## orthorhombic EuZnIn [Pnma]
DFT (r2SCAN) results
density: 7.38 g/cm³
energy above competing phases: -5 meV/atom
cohesive energy: 2.51 eV/atom
states at Fermi level: 0.81 per eV per atom

## monoclinic WBO3 [C2/c]
r²SCAN+U results
density: 8.88 g/cm³
energy above competing phases: 117 meV/atom

## orthorhombic BaSrGe [Pnma]
LAK results
density: 4.37 g/cm³

## cubic Mg4Pd3Cu [Im-3m]
DFT (r2SCAN) results
density: 6.36 g/cm³
energy above competing phases: 20 meV/atom
cohesive energy: 3.43 eV/atom
states at Fermi level: 0.36 per eV per atom

## hexagonal CoGe [P6/mmm]
DFT (r2SCAN) results
density: 8.11 g/cm³
energy above competing phases: 42 meV/atom
cohesive energy: 4.37 eV/atom
states at Fermi level: 0.33 per eV per atom
lab value: CoGe (Ni3Sn4 type, C2/m): density = 8.24 g/cm³ (pycnometric)

## cubic Sc2O3 [Ia-3]
DFT (r2SCAN) results
density: 3.85 g/cm³
energy above competing phases: -898 meV/atom
cohesive energy: 7.17 eV/atom
lab value: density = 3860 kg/m³ (cubic), cohesive energy = 7.07 eV per atom (heats of formation)

## V2O(PO4) [I41/amd]
r²SCAN+U results
density: 3.92 g/cm³
energy above competing phases: -32 meV/atom
states at Fermi level: 0.06 per eV per atom

## Hf2MoRe [Fm-3m]
DFT (r2SCAN) results
density: 14.98 g/cm³
energy above competing phases: 122 meV/atom
cohesive energy: 6.61 eV/atom
states at Fermi level: 1.27 per eV per atom

## monoclinic Cs2HgZn2SiTe6 [C2/c]
r²SCAN+rVV10 results
density: 5.32 g/cm³
energy above competing phases: 13 meV/atom
cohesive energy: 2.75 eV/atom

## tetragonal Sr2Ti2O5 [P4/mmm]
r²SCAN+U results
density: 4.87 g/cm³
energy above competing phases: 37 meV/atom
states at Fermi level: 0.12 per eV per atom

## orthorhombic LiIn2GeSb [I2_12_12_1]
r²SCAN+rVV10 results
density: 5.43 g/cm³
cohesive energy: 3.00 eV/atom
states at Fermi level: 0.001 per eV per atom

## tetragonal InSb2O6 [P4_2/mnm]
r²SCAN+rVV10 results
density: 6.67 g/cm³
energy above competing phases: 97 meV/atom
cohesive energy: 4.44 eV/atom
states at Fermi level: 0.15 per eV per atom

## tetragonal AuZn2 [I4/mmm]
DFT (r2SCAN) results
density: 11.88 g/cm³
energy above competing phases: 24 meV/atom
cohesive energy: 2.30 eV/atom
states at Fermi level: 0.24 per eV per atom

## hexagonal CaWN2 [P6_3/mmc]
DFT (r2SCAN) results
density: 9.32 g/cm³
energy above competing phases: -80 meV/atom
cohesive energy: 6.00 eV/atom

## tetragonal RbPd2P2 [P4/mmm]
DFT (r2SCAN) results
density: 5.26 g/cm³
energy above competing phases: 98 meV/atom
cohesive energy: 3.63 eV/atom
states at Fermi level: 0.67 per eV per atom

## rhombohedral CaAl3(NO2)F12 [R-3m]
r²SCAN+rVV10 results
density: 2.45 g/cm³
energy above competing phases: 32 meV/atom
cohesive energy: 5.05 eV/atom